wurtzite AlN alloyed with Zn and Ge at 8.33% and 8.33% of the cation sites, respectively, unstressed, disorder represented by a single Al40Zn4Ge4N48 quasirandom cell by HSE06 (remark: not checked against measurements) → lattice constant a 3.119 Å, lattice constant c 5.011 Å